Crystal  Space group  Case  Method  Theoretical minimum vertical band gap [eV]
GaInS$_{2}$  -  2D sheet, uniaxial strain of -1.5% in the sheet plane, transverse to the shortest primitive vector  PBE+D3(BJ)  2.210
In$_{2}$CdSe$_{2}$Te$_{2}$  C2  +3% [100] uniaxial strain, lateral dimensions fixed  HSE06 hybrid DFT  1.343